DFT results

At the r2SCAN+rVV10 level, a free-standing (100) slab of tetragonal (P42/nmc) Hf0.5Zr0.5O2 with 8 cation layers (indexed on a 3.6 × 3.6 × 5.2 Å cell, Hf and Zr in alternate planes, with 5 H2O taken up on each face per 37 Å² cell) (remark: not checked against measurements) shows an energy relative to the bulk monoclinic (P21/c) phase and free H2O at 0 K of -136.6 meV per cation and an energy of the crystal that it was cut from relative to the bulk monoclinic (P21/c) phase of 94.5 meV per cation.
At the r2SCAN on r2SCAN+rVV10 geometries level, a freestanding ZrO2 membrane with (010) faces and 6 cation layers, derived from the polar oIII polymorph (Pca2_1) (polar axis c, with 2 H2O taken up on each face per 27 Å² cell) (remark: not checked against measurements) shows an energy relative to the bulk monoclinic (P21/c) phase and free H2O at 0 K of 4.8 meV per cation and an energy of the crystal that it was cut from relative to the bulk monoclinic (P21/c) phase of 50.0 meV per cation.
At the LDA on r2SCAN+rVV10 geometries level, a substrate-free HfO2 film 5 cation layers thick, cut parallel to the (-111) plane of the monoclinic P21/c crystal (with 5 H2O taken up on each face per 44 Å² cell) (remark: not checked against measurements) shows an energy relative to the bulk monoclinic (P21/c) phase and free H2O at 0 K of -353.1 meV per cation.